* the reaction CH3N(CH3)CH2CH2NCH3* → CH3N(CH3)CH2CH2NCH2* + H* on Ni/Si-terminated NiSi(111): RPBE//rev-vdW-DF2 reaction barrier measured from the adsorbed reactant 0.94 eV
* decomposition of surface-bound WCl6 to surface-bound WCl5 and chlorine adatom on W(110): r2SCAN+rVV10//rev-vdW-DF2 (remark: the same calculation in rev-vdW-DF2 missed its lab check; it probably has a faster way to split) reaction barrier measured from the adsorbed reactant 0.13 eV, transition-state energy relative to the gas-phase reactant -3.67 eV
* elementary step CCCC* → CCC* + C* on IrAl(110) with mixed Al/Ir termination: optB88-vdW//rev-vdW-DF2 (remark: the same calculation in rev-vdW-DF2 missed its lab check) reaction barrier measured from the adsorbed reactant 2.35 eV
* CH2CH* → CH2* + CH* on Rh(211): RPBE//rev-vdW-DF2 reaction barrier measured from the adsorbed reactant 1.13 eV
* loss of one F atom from adsorbed CF3CCHC(CF2)O to the surface, forming CF2CCHC(CF2)O* and F*, on Al-terminated CuAl2(001) (θ phase): rev-vdW-DF2 (remark: this method missed its lab check; the barrier may be far too high, as the path may not begin at the reactant's lowest pose) reaction barrier measured from the adsorbed reactant 0.60 eV
* the reaction CH3C(CH2)CH3* → CH3C(CH2)CH2* + H* on Mo(111): r2SCAN+rVV10//rev-vdW-DF2 (remark: the same calculation in rev-vdW-DF2 missed its lab check) reaction barrier measured from the adsorbed reactant 0.21 eV, transition-state energy relative to the gas-phase reactant -1.41 eV
* reaction Ru(CH2CHCHCH2)(PhEt)* → Ru(CH2CHCHCH2)* + PhEt* on Ru(10-15), PhEt: ethylbenzene: RPBE//rev-vdW-DF2 (remark: the path may rise further; only an estimate, as no saddle converged) reaction barrier measured from the adsorbed reactant 0.13 eV, transition-state energy relative to the gas-phase reactant -1.62 eV
* PF3(ads) → PF2(ads) + F(ads) on NiAl(110) with mixed Al/Ni termination: rev-vdW-DF2 (remark: this method missed its lab check) reaction barrier measured from the adsorbed reactant 0.68 eV, transition-state energy relative to the gas-phase reactant -0.36 eV
* TiHNCl(ads) → TiNCl(ads) + H(ads) on TiN(100) with mixed N/Ti termination: r2SCAN+rVV10//rev-vdW-DF2 (remark: the same calculation in rev-vdW-DF2 missed its lab check) reaction barrier measured from the adsorbed reactant 1.73 eV
* decomposition of surface-bound CCCCC to surface-bound CCC and C2 on silicon-terminated tetragonal MoSi2(112): RPBE//rev-vdW-DF2 (remark: the surface itself rearranges) reaction barrier measured from the adsorbed reactant 1.94 eV
* elementary step cyclo[CCH2CH2CHCHCH2CH2CH]* → cyclo[CCH2CH2CCHCH2CH2CH]* + H* on the Ir(211) surface: r2SCAN+rVV10//rev-vdW-DF2 (remark: the same calculation in rev-vdW-DF2 missed its lab check) reaction barrier measured from the adsorbed reactant 0.33 eV
* the reaction SiN(C(CH3)(NCH3))(CH3)* → Me-amd* + Si* on Si-terminated IrSi(011) (axes b < a < c), Me-amd: N,N'-dimethylacetamidinate: RPBE//rev-vdW-DF2 reaction barrier measured from the adsorbed reactant 1.21 eV
* reaction Ti(CH3)2Cp2* → Ti(CH3)Cp2* + CH3* on Si-terminated C49-TiSi2(021) (axes a < c < b): optB88-vdW//rev-vdW-DF2 (remark: the same calculation in rev-vdW-DF2 missed its lab check; only an estimate, as no saddle converged) reaction barrier measured from the adsorbed reactant 0.30 eV, transition-state energy relative to the gas-phase reactant -1.00 eV
* the reaction CH3CH2CH2* → CH3CHCH2* + H* on Si-terminated TaSi2(10-12): RPBE//rev-vdW-DF2 reaction barrier measured from the adsorbed reactant 1.19 eV
* the reaction CNH2* → NH2* + C* on Si-terminated TiSi(210) (axes b < c < a): optB88-vdW//rev-vdW-DF2 (remark: the same calculation in rev-vdW-DF2 missed its lab check) reaction barrier measured from the adsorbed reactant 1.65 eV
* reaction AlH(Cp)* → AlH* + (Cp)* on Al-terminated γ-TiAl(110): RPBE//rev-vdW-DF2 reaction barrier measured from the adsorbed reactant 0.56 eV
* CH2C(O)N* → CH2* + NCO* on Cu(111): optB88-vdW//rev-vdW-DF2 (remark: the same calculation in rev-vdW-DF2 missed its lab check) reaction barrier measured from the adsorbed reactant 0.80 eV
* reaction of adsorbed MoO(NH)Cl4 to form adsorbed MoO(HCl)NCl3 at the molybdenum/nitrogen-terminated (001) face of beta-phase Mo2N: optB88-vdW//rev-vdW-DF2 (remark: the same calculation in rev-vdW-DF2 missed its lab check; the barrier may be too low, as DFT didn't follow the whole path) reaction barrier measured from the adsorbed reactant 1.47 eV
* reaction CoCp(CO)2* → Co(cyclo[CCHCHCHCH])(CO)2* + H* on Si-terminated CoSi2(111) precovered with 16.1 Si per nm², 1.49 nm² of surface per periodic cell: optB88-vdW//rev-vdW-DF2 (remark: the same calculation in rev-vdW-DF2 missed its lab check on clean surfaces' barriers; the barrier may be too high, as the path starts above the reactants' lowest state; the barrier may be too low, as DFT didn't follow the whole path) reaction barrier measured from the adsorbed reactant 0.90 eV, transition-state energy relative to the gas-phase reactant -0.07 eV
* dissociation of Ta(CH3O)3(NH)* into Ta(CH3O)3N* and H* on N-terminated ε-TaN(10-11): RPBE//rev-vdW-DF2 reaction barrier measured from the adsorbed reactant 0.76 eV
* the reaction AlI3* → AlI2* + I* on Al-terminated Al3Ti(110): optB88-vdW//rev-vdW-DF2 (remark: the same calculation in rev-vdW-DF2 missed its lab check; it probably has a faster way to split) reaction barrier measured from the adsorbed reactant 0.00 eV, transition-state energy relative to the gas-phase reactant -2.37 eV
* c-C5H5(a) → c-[CCHCHCHCH](a) + H(a) on Ni(111): r2SCAN+rVV10//rev-vdW-DF2 (remark: the same calculation in rev-vdW-DF2 missed its lab check) reaction barrier measured from the adsorbed reactant 1.25 eV
* Al(C2H5)2F(ads) → Al(C2H5)2(ads) + F(ads) on CoAl(110) with mixed Al/Co termination: optB88-vdW//rev-vdW-DF2 (remark: the same calculation in rev-vdW-DF2 missed its lab check; further bonds break past the saddle) reaction barrier measured from the adsorbed reactant 0.69 eV, transition-state energy relative to the gas-phase reactant -1.10 eV
* CH2NH2* -> CHNH2* + H* on PtSi(011) with Si termination, in the b < a < c setting: optB88-vdW//rev-vdW-DF2 (remark: the same calculation in rev-vdW-DF2 missed its lab check) reaction barrier measured from the adsorbed reactant 1.10 eV